Computed values

When F in an interstitial position in ZB indium monophosphide (charge -1) is calculated with PBEsol, the separation between the fluorine atom and each of its 4 nearest indium atoms is 2.42 Å, the k_stretch(F–In) for the 4 nearest In atoms is 0.5 eV/Å², the separation between the fluorine atom and each of its 6 nearest phosphorus atoms is 3.05 Å and the k_stretch(F–P) for the 6 nearest P atoms is 1.3 eV/Å².
When F in an interstitial position in cubic indium monoarsenide (F-43m, No. 216) (charge -1) is calculated with r2SCAN, the shortest F–In interatomic distance is 2.43 Å, the distance from F to each of its 2nd to 4th closest In neighbours is 2.45 Å and the separation between the fluorine atom and each of its 6 nearest arsenic atoms is 3.15 Å.
We ran PBEsol on O-site F in bixbyite diindium trioxide (charge +1) and found that its shortest F–In interatomic distance is 2.23 Å, its k_stretch(F–In) for the nearest In is 2.8 eV/Å², its d(F–In) for the 2nd closest In atom is 2.30 Å, its k_stretch(F–In) for the 2nd closest In atom to F is 1.5 eV/Å², its 3rd shortest F–In interatomic distance is 2.36 Å and its spring constant for stretching between fluorine and the 3rd closest indium atom is 0.7 eV/Å².
We ran PBEsol on N-site F in wurtzite indium mononitride (charge +2) and found that its separation between the fluorine atom and each of its 3 nearest indium atoms is 2.39 Å and its interatomic distance r(F–In) to the 4th closest In atom is 2.45 Å.